Calculated properties

According to N12, Ag3 Pt1 (C2/m, monoclinic) has a ΔEf of 0.0 eV per atom.

At the optB88-vdW level, Ca2 Ge3 Ru4 Si1 Sr2 (I4mm, tetragonal) (remark: doubtful: it includes the strain energy of another functional's geometry) shows a ΔEf of -0.6 eV per atom.

According to HSE06, Ca2 Cd1 Sr1 (P4mm, tetragonal) (remark: doubtful: it includes the strain energy of another functional's geometry) has a ΔEf of -0.1 eV per atom.

According to RPA@r2SCAN, As1 S1 Sc1 (P4/nmm, tetragonal) has a ΔEf of -1.5 eV per atom.

According to LDA, Ca1 Nb1 O3 (I4/mcm, tetragonal) (remark: doubtful: it includes the strain energy of another functional's geometry) has a ΔEf of -3.2 eV per atom.

At the RPA@PBEsol level, Au3 Rh1 (Pm-3m, cubic) (remark: doubtful: it includes the strain energy of another functional's geometry) shows a ΔEf of 0.2 eV per atom.

At the r²SCAN level, N1 Pt1 Ti2 (R-3m, rhombohedral) shows a ΔEf of -1.4 eV per atom.

At the SevenNet-l3i5 (machine-learned potential) level, Ge1 In4 O8 Zn1 (R3m, rhombohedral) shows a ΔEf of -1.4 eV per atom.

At the HSE06 level, Pb7 S2 Se2 Te3 (C2/m, monoclinic) shows a ΔEf of -0.5 eV per atom.

According to PBEsol, Ag1 Sn3 Sr2 (Cm, monoclinic) has a ΔEf of -0.5 eV per atom.

At the rSCAN level, Ba2 Cu1 Pd1 (R3m, rhombohedral) (remark: doubtful: it includes the strain energy of another functional's geometry) shows a ΔEf of -0.3 eV per atom.

At the PET-OMat-S (machine-learned potential) level, Au1 Ba1 Na1 Te2 (P2/c, monoclinic) shows a ΔEf of -1.0 eV per atom.

At the HSE06 level, La2PdCu (P4/mmm) shows a ΔEf of -0.5 eV per atom.

At the PBEsol level, C1 N2 Ta1 Ti2 (Cm, monoclinic) shows a ΔEf of -1.1 eV per atom.

At the r²SCAN level, GaAl3N3As (R3m) shows a ΔEf of -0.8 eV per atom.

At the PBEsol level, Ca1 Cl6 Zr1 (Fm-3m, cubic) shows a ΔEf of -2.0 eV per atom.